Computed values

When the Ti2Ni3Si(0001) surface [No. 194] is calculated with DFT (r2SCAN), the r²SCAN ΔE_ads(H) is -0.60 eV, the OH adsorption energy (r2SCAN) is -1.32 eV and the difference in adsorption energy (H minus OH) at the r2SCAN level is 0.72 eV.